First-principles data

| Compound | Symmetry | System | Functional | Remark | Result |
|---|---|---|---|---|---|
| Ga2O3 in the amorphous phase | - | Ga atom (neighbours O at 1.83, 1.84 and 1.87 Å; H at 1.53 Å; nearest metal Ga at 3.01 Å; 1.53 Å from the defect) at interstitial H (charge -1; as H on metal; nearest metals Ga at 1.5 Å, Ga at 2.6 Å, Ga at 2.6 Å, Ga at 2.7 Å and Ga at 3.4 Å) | LAK ΔSCF on r²SCAN geometries | not checked against measurements; a learned potential made the glass; usually not the lowest form at this charge; without the cell's charged background, about 0.2 eV higher per unit of positive charge | Ga 2p XPS binding energy shift vs. the mean over Ga atoms in the defect-free film -0.70 eV |
| amorphous InGaZnO4 with an amorphous SiO2 overlayer | - | Ga atom (bonded to 3 O at 1.83 to 1.89 Å and 1 N at 1.91 Å; bonded to the added N; 2.7 Å into the amorphous InGaZnO4 from the interface) at an O vacancy with added N (charge 0; spin moment 1 μB; 1.3 Å into the amorphous InGaZnO4 from the interface) in a stack | r²SCAN ΔSCF on HSE06 geometries | atoms' shifts narrowly missed their lab check; one small model of the interface; the mean of any spin-split line | Ga 2p chemical shift relative to the same atom in the absence of the defect -0.06 eV |
| amorphous In-Ga oxide (In:Ga = 1:5) | - | Ga atom (neighbours O at 1.86, 1.86 and 1.87 Å; H at 1.55 Å; nearest metal Ga at 3.23 Å; 1.55 Å from the defect) at an O vacancy holding one H (charge +1; as H on metal; the missing O was bonded to 1 In and 2 Ga; nearest metals Ga at 1.7 Å, In at 2.2 Å, Ga at 2.8 Å, Ga at 3.0 Å and Ga at 3.3 Å) | r²SCAN ΔSCF | not checked against measurements; a learned potential made the glass; includes a lasting rearrangement of the glass; without the cell's charged background, about 0.2 eV higher per unit of positive charge | Ga 2p XPS binding energy shift vs. the mean over Ga atoms in the defect-free film -0.47 eV |
| Si3N4 on the polar faces of Al0.25Ga0.75N | - | Ga atom (bonded to 3 N at 1.88 to 1.89 Å; 2.3 Å from the defect's centre; 1.1 Å into the Al0.25Ga0.75N from the interface at the metal face (0001) of Al0.25Ga0.75N) at an N vacancy (charge +3; 1.2 Å into the amorphous Si3N4 from the interface at the metal face (0001) of Al0.25Ga0.75N) in a stack | r²SCAN ΔSCF on HSE06 geometries | atoms' shifts narrowly missed their lab check; one small model of the interface | Ga 2p CLS vs. the mean BE in the defect-free Al0.25Ga0.75N interior 1.73 eV |
| In-Ga-Zn oxide (amorphous, 1:3:2 metal atomic ratio) | - | Ga atom (with a share of the trapped electrons; neighbours O at 1.84, 1.90 and 2.18 Å; H at 1.84 Å; nearest metal Ga at 2.38 Å; 1.49 Å from the defect) at an O vacancy holding one H (charge -1; as H on metal; the missing O was bonded to 2 Ga and 1 Zn; nearest metals Ga at 1.5 Å, Ga at 1.7 Å, Zn at 2.3 Å, Ga at 3.2 Å and Ga at 3.3 Å) | LAK ΔSCF on r²SCAN geometries | not checked against measurements; a learned potential made the glass; metals trap two of the electrons, and in HSE06 such forms are almost never as stable as charge +1; without the cell's charged background, about 0.2 eV higher per unit of positive charge | Ga 2p XPS binding energy shift vs. the mean over Ga atoms in the defect-free film -0.58 eV |
| In-Ga-Zn oxide (amorphous, 1:2:1 metal atomic ratio) | - | Ga atom (neighbours O at 1.84, 1.85 and 1.91 Å; H at 1.64 Å; nearest metal Zn at 2.71 Å; 1.64 Å from the defect) at an O vacancy holding one H (charge +1; as H on metal; the missing O was bonded to 2 In and 1 Ga; nearest metals Ga at 1.9 Å, In at 2.3 Å, In at 2.3 Å, Zn at 3.0 Å and In at 3.7 Å) | r²SCAN ΔSCF | not checked against measurements; a learned potential made the glass; without the cell's charged background, about 0.2 eV higher per unit of positive charge | Ga 2p XPS binding energy shift vs. the mean over Ga atoms in the defect-free film 0.20 eV |
| gallium monophosphide | - | nearest-neighbor V_P–V_Ga pair, charge -2, atom: Ga with 4 P at 2.31 to 2.39 Å, 3.8 Å from the defect | PBEsol ΔSCF on r²SCAN geometries | such values missed their lab check, which had only other elements; one k-point can split like atoms by about 0.3 eV | E_B(Ga 2p) − E_B(Ga 2p, perfect crystal) -0.79 eV |
| In-Ga-Zn oxide (amorphous, 2:1:1 metal atomic ratio) | - | Ga atom (with a share of the trapped electrons; neighbours O at 1.88, 1.92 and 1.99 Å; nearest metal Zn at 2.55 Å; 1.58 Å from the defect) at an O vacancy with one H 3.1 Å away (charge -1; as H on metal; the missing O was bonded to 1 Ga and 2 Zn; the metals nearest to the vacant site are Zn at 1.6 Å, Ga at 1.6 Å, Zn at 2.2 Å, Zn at 2.6 Å and In at 3.3 Å) | r²SCAN ΔSCF | not checked against measurements; a learned potential made the glass; the structure isn't a minimum in HSE06; it may ionize in a larger cell; metals trap two of the electrons, and in HSE06 such forms are almost never as stable as charge +1; without the cell's charged background, about 0.2 eV higher per unit of positive charge | Ga 2p XPS binding energy shift vs. the mean over Ga atoms in the defect-free film -0.71 eV |
| ordered Hf0.5Zr0.5O2 | Pc, monoclinic | nearest-neighbor Ga_Hf–C_O pair, polar orthorhombic phase, Hf and Zr in alternate (001) planes, charge -3, on the O site with 2 Hf at 2.12 to 2.24 Å and 2 Zr at 2.15 to 2.26 Å, atom: Ga with 1 C at 1.94 Å and 4 O at 1.94 to 2.44 Å, part of the defect | r²SCAN ΔSCF | such values missed their lab check, which had only other elements | Ga 2p core-level binding energy shift relative to substitutional Ga on the Hf site in charge state -1 -1.05 eV; initial-state component of the Ga 2p XPS chemical shift, referenced to gallium substituting for hafnium in the -1 charge state -0.69 eV; final-state screening term in ΔE_B(Ga 2p) relative to Ga_Hf(q = -1) -0.36 eV |
| a-Ga-Zn-O (cation ratio Ga:Zn = 2:1) | - | Ga atom (with a share of the trapped electrons; neighbours O at 1.91, 1.93 and 1.94 Å; nearest metal Zn at 2.37 Å; 4.08 Å from the defect) at an O vacancy holding one H (charge -1; as H on metal; the missing O was bonded to 2 Ga and 2 Zn; nearest metals Ga at 1.6 Å, Ga at 2.1 Å, Zn at 2.4 Å, Zn at 3.3 Å and Zn at 3.4 Å) | HSE06 ΔSCF on r²SCAN geometries | not checked against measurements; a learned potential made the glass; metals trap two of the electrons; includes a lasting rearrangement of the glass; without the cell's charged background, about 0.2 eV higher per unit of positive charge | Ga 2p XPS binding energy shift vs. the mean over Ga atoms in the defect-free film -1.10 eV |
| GaN(1-100)–SiO2 interface structure | - | Ga atom (bonded to 1 O at 1.87 Å and 3 N at 1.92 to 2.07 Å; 2.7 Å from the defect's centre; 1.6 Å into the GaN from the interface) at an N vacancy with added 2 H (charge +1; 0.3 Å into the amorphous SiO2 from the interface) in a stack | PBEsol ΔSCF on HSE06 geometries | atoms' shifts narrowly missed their lab check; one small model of the interface; atoms move off their sites; a lower structure may be missing | Ga 2p CLS vs. the mean BE in the defect-free GaN interior 0.90 eV; Ga 2p core-level shift in the initial-state approximation, relative to the average for atoms inside the GaN in the absence of the defect 0.68 eV; Ga 2p core-level shift due to final-state screening, measured from the interior average of the GaN with the defect absent 0.22 eV |
| zinc-blende GaAs | F-43m | Mg on Ga's site next to a vacancy of As, charge +2, atom: Ga with 3 As at 2.39 to 2.40 Å, 3.0 Å from the defect | HSE06 ΔSCF on r²SCAN geometries | such values missed their lab check, which had only other elements; one k-point can split like atoms by about 0.3 eV | E_B(Ga 2p) − E_B(Ga 2p, perfect crystal) 1.05 eV |
| a-Ga-Zn-O (cation ratio Ga:Zn = 5:1) | - | Ga atom (neighbours O at 1.81, 1.82, 1.83 and 1.89 Å; nearest metal Ga at 3.14 Å; 2.42 Å from the defect) at interstitial H (charge +1; as a hydroxyl; nearest metals Ga at 2.4 Å, Ga at 2.4 Å, Ga at 2.8 Å, Ga at 3.0 Å and Ga at 3.1 Å) | r²SCAN ΔSCF | not checked against measurements; a learned potential made the glass; without the cell's charged background, about 0.2 eV higher per unit of positive charge | Ga 2p XPS binding energy shift vs. the mean over Ga atoms in the defect-free film 0.19 eV |
| a-InGaZnO4 at a low density of 4.75 g/cm³ | - | nearest metal to an H on metal at an O vacancy holding one H (charge +1) | HSE06 ΔSCF on r²SCAN geometries | not checked against measurements; a learned potential made the glass; without the cell's charged background, about 0.2 eV higher per unit of positive charge; some sites include a lasting rearrangement of the glass | Ga 2p ⟨ΔE_b⟩ over 13 Ga sites (zero at the mean Ga binding energy of the film without defects) 0.35 eV; minimum Ga 2p core-level shift (CLS) across 13 Ga sites, referenced to the mean Ga binding energy in the defect-free film -0.14 eV; Ga 2p core-level binding energy shift relative to the Ga average in the defect-free film (maximum over 13 sites where the atom is Ga) 1.01 eV |
| amorphous Ga-Zn oxide (Ga:Zn = 1:5) | - | Ga atom (neighbours O at 1.79, 1.86 and 1.90 Å; H at 1.59 Å; nearest metal Zn at 3.00 Å; 1.59 Å from the defect) at an O vacancy holding one H (charge -1; as H on metal; the missing O was bonded to 1 Ga and 3 Zn; nearest metals Ga at 1.7 Å, Zn at 1.8 Å, Zn at 2.3 Å, Zn at 2.6 Å and Zn at 3.1 Å) | r²SCAN ΔSCF | not checked against measurements; a learned potential made the glass; it may ionize in a larger cell; metals trap two of the electrons, and in HSE06 such forms are almost never as stable as charge +1; without the cell's charged background, about 0.2 eV higher per unit of positive charge | Ga 2p XPS binding energy shift vs. the mean over Ga atoms in the defect-free film -0.14 eV |
| amorphous In-Ga-Zn oxide (In:Ga:Zn = 1:4:1) | - | Ga atom (with a share of the trapped electrons; neighbours O at 1.86, 1.86 and 1.95 Å; nearest metal In at 2.59 Å; 3.9 Å from the defect) at interstitial H (charge -1; as a hydroxyl; nearest metals Ga at 2.5 Å, Zn at 2.5 Å, Ga at 2.5 Å, Ga at 2.5 Å and Ga at 2.7 Å) | LAK ΔSCF on r²SCAN geometries | not checked against measurements; a learned potential made the glass; metals trap two of the electrons, and in HSE06 such forms are almost never as stable as charge +1; includes a lasting rearrangement of the glass; without the cell's charged background, about 0.2 eV higher per unit of positive charge | Ga 2p XPS binding energy shift vs. the mean over Ga atoms in the defect-free film -0.29 eV |
| a-In-Ga-O (cation ratio In:Ga = 2:1) | - | Ga atom (neighbours O at 1.85, 1.87 and 1.87 Å; H at 1.58 Å; nearest metal Ga at 2.88 Å; 1.58 Å from the defect) at interstitial H (charge -1; as H on metal; nearest metals Ga at 1.6 Å, In at 2.3 Å, In at 2.9 Å, In at 3.5 Å and In at 3.6 Å) | LAK ΔSCF on r²SCAN geometries | not checked against measurements; a learned potential made the glass; usually not the lowest form at this charge; includes a lasting rearrangement of the glass; without the cell's charged background, about 0.2 eV higher per unit of positive charge | Ga 2p XPS binding energy shift vs. the mean over Ga atoms in the defect-free film -0.24 eV |
| gallium mononitride | - | nearest-neighbor S_N–F_N pair, charge +1, atom: Ga with 2 N at 1.96 Å, 1 S at 2.38 Å, 1 F at 2.41 Å and 1 Ga at 2.49 Å, 2.4 Å from the defect | PBEsol ΔSCF on r²SCAN geometries | such values missed their lab check, which had only other elements | E_B(Ga 2p) − E_B(Ga 2p, perfect crystal) 0.17 eV |
| amorphous In-Ga-Zn oxide (In:Ga:Zn = 2:3:1) | - | Ga atom (with a share of the trapped electrons; neighbours O at 1.88, 1.89, 2.12 and 2.14 Å; nearest metal In at 2.71 Å; 1.95 Å from the defect) at an O vacancy (charge 0; the missing O was bonded to 2 In and 2 Ga; nearest metals In at 1.9 Å, Ga at 1.9 Å, Ga at 2.4 Å, In at 2.4 Å and In at 3.6 Å) | r²SCAN ΔSCF | not checked against measurements; a learned potential made the glass | Ga 2p XPS binding energy shift vs. the mean over Ga atoms in the defect-free film -0.26 eV |
| In-Ga-Zn oxide (amorphous, 2:1:2 metal atomic ratio) | - | Ga atom (neighbours O at 1.89, 1.92, 1.92 and 1.98 Å; H at 1.75 Å; nearest metal Ga at 2.98 Å; 1.75 Å from the defect) at interstitial H (charge -1; as H on metal; nearest metals Ga at 1.7 Å, In at 1.8 Å, Zn at 3.0 Å, In at 3.0 Å and Zn at 3.1 Å) | LAK ΔSCF on r²SCAN geometries | not checked against measurements; a learned potential made the glass; usually not the lowest form at this charge; includes a lasting rearrangement of the glass; without the cell's charged background, about 0.2 eV higher per unit of positive charge | Ga 2p XPS binding energy shift vs. the mean over Ga atoms in the defect-free film 0.02 eV |
| a-In-Ga-O (cation ratio In:Ga = 1:2) | - | Ga atom (with a share of the trapped electrons; neighbours O at 1.86, 1.93 and 2.01 Å; nearest metal Ga at 2.59 Å; 2.78 Å from the defect) at interstitial H (charge -1; as a hydroxyl; nearest metals Ga at 2.5 Å, In at 2.7 Å, Ga at 2.8 Å, Ga at 3.0 Å and In at 3.1 Å) | LAK ΔSCF on r²SCAN geometries | not checked against measurements; a learned potential made the glass; metals trap two of the electrons, and in HSE06 such forms are almost never as stable as charge +1; without the cell's charged background, about 0.2 eV higher per unit of positive charge | Ga 2p XPS binding energy shift vs. the mean over Ga atoms in the defect-free film -0.81 eV |
| In-Ga-Zn oxide (amorphous, 1:3:6 metal atomic ratio) | - | nearest metal to an H on metal at interstitial H (charge -1) | HSE06 ΔSCF on r²SCAN geometries | not checked against measurements; a learned potential made the glass; without the cell's charged background, about 0.2 eV higher per unit of positive charge; some sites include a lasting rearrangement of the glass; most sites probably have a lower form | Ga 2p ⟨ΔE_b⟩ over 8 Ga sites (zero at the mean Ga binding energy of the film without defects) -0.23 eV; minimum Ga 2p core-level shift (CLS) across 8 Ga sites, referenced to the mean Ga binding energy in the defect-free film -0.54 eV; Ga 2p core-level binding energy shift relative to the Ga average in the defect-free film (maximum over 8 sites where the atom is Ga) 0.18 eV; Zn 2p ⟨ΔE_b⟩ over 23 Zn sites (zero at the mean Zn binding energy of the film without defects) 0.09 eV; minimum Zn 2p core-level shift (CLS) across 23 Zn sites, referenced to the mean Zn binding energy in the defect-free film -0.33 eV; Zn 2p core-level binding energy shift relative to the Zn average in the defect-free film (maximum over 23 sites where the atom is Zn) 0.76 eV |
| a-Ga-Zn-O (cation ratio Ga:Zn = 1:1) | - | Ga atom (neighbours O at 1.82, 1.82 and 1.87 Å; H at 1.66 Å; nearest metal Ga at 3.05 Å; 1.66 Å from the defect) at an O vacancy holding one H (charge +1; as H on metal; the missing O was bonded to 2 Ga and 1 Zn; nearest metals Ga at 1.8 Å, Zn at 2.0 Å, Ga at 2.8 Å, Ga at 3.5 Å and Ga at 3.6 Å) | LAK ΔSCF on r²SCAN geometries | not checked against measurements; a learned potential made the glass; without the cell's charged background, about 0.2 eV higher per unit of positive charge | Ga 2p XPS binding energy shift vs. the mean over Ga atoms in the defect-free film 0.40 eV |
| amorphous In-Ga-Zn oxide (In:Ga:Zn = 3:1:2) | - | metal with a share of the trapped electrons at an O vacancy (charge 0) | HSE06 ΔSCF on r²SCAN geometries | not checked against measurements; a learned potential made the glass; some sites include a lasting rearrangement of the glass | Ga 2p ⟨ΔE_b⟩ over 6 Ga sites (zero at the mean Ga binding energy of the film without defects) -0.35 eV; minimum Ga 2p core-level shift (CLS) across 6 Ga sites, referenced to the mean Ga binding energy in the defect-free film -0.63 eV; Ga 2p core-level binding energy shift relative to the Ga average in the defect-free film (maximum over 6 sites where the atom is Ga) -0.10 eV; 1σ of the Ga 2p CLS (N = 6 sites with Ga as that atom) 0.24 eV |